Calculated properties

According to r²SCAN+D3(BJ), alpha-SnO in P4/nmm (-3% uniaxial strain along [110], other dimensions held) has a density of states within about 0.2 eV of the Fermi energy of 0.048 states/eV per atom, a strain-induced change in total energy of 9.896 meV atom⁻¹ and a σ (uniaxial, tension positive) of -6.254 GPa.